AlEt3 adsorbed on bare monoclinic HfO2(001), coverage 0.95 per nm², reacted: split into AlC4H10 (on Hf and O) and C2H5 (on Hf), 1 Al-C bond opened / HSE06-D3//r2SCAN+rVV10 (remark: not checked against measurements; counts from the monomer, though the vapour can be largely dimers; the surface is metastable, as it has a lower form; other products may be lower) / energy of reactive adsorption from the gas phase, negative for exothermic adsorption -3.96 eV